Computed values

formula; case; theory; remark; result
amorphous-phase InGaZnO4; "O atom (bonded to 1 In, 2 Ga and 1 Zn; 3.41 Å from the defect) at an O vacancy (charge +2; the missing O was bonded to 1 In, 1 Ga and 2 Zn; nearest metals Zn at 1.9 Å, Ga at 2.1 Å, Zn at 2.5 Å, In at 3.0 Å and Ga at 3.1 Å)"; LAK on r2SCAN geometries; "such values missed their lab check; a learned potential made the glass"; ¹⁷O QCC (C_Q) 1.90 MHz
amorphous ternary oxide containing indium and gallium in a mole ratio of 1 to 1; "O atom (bonded to 3 In; 3.87 Å from the defect) at interstitial H (charge -1; as a hydroxyl; nearest metals Ga at 2.4 Å, In at 2.6 Å, In at 2.7 Å, Ga at 2.8 Å and Ga at 2.9 Å)"; DFT-r2SCAN; "such values missed their lab check; a learned potential made the glass; the structure isn't a minimum in HSE06; metals trap two of the electrons, and in HSE06 such forms are almost never as stable as charge +1; includes a lasting rearrangement of the glass; the sign means little, as η is near 1"; "¹⁷O QCC (C_Q) -4.84 MHz; EFG asymmetry parameter η 0.96"
a-InGaZnO (In:Ga:Zn = 2:1:2); "O atom (bonded to 2 In and 1 Ga; 3.33 Å from the defect) at an O vacancy (charge +2; the missing O was bonded to 3 In; nearest metals In at 2.5 Å, In at 2.5 Å, In at 2.5 Å, In at 3.3 Å and Zn at 3.4 Å)"; LAK on r2SCAN geometries; "such values missed their lab check; a learned potential made the glass; includes a lasting rearrangement of the glass"; ¹⁷O QCC (C_Q) 2.60 MHz
a-InGaZnO (In:Ga:Zn = 1:3:6); "O atom (bonded to 1 In, 1 Ga and 2 Zn; 3.21 Å from the defect) at interstitial H (charge +1; as a hydroxyl; nearest metals Zn at 2.4 Å, Ga at 2.4 Å, Ga at 2.5 Å, Ga at 2.5 Å and Zn at 2.6 Å)"; LAK on r2SCAN geometries; "such values missed their lab check; a learned potential made the glass; includes a lasting rearrangement of the glass"; ¹⁷O QCC (C_Q) -3.15 MHz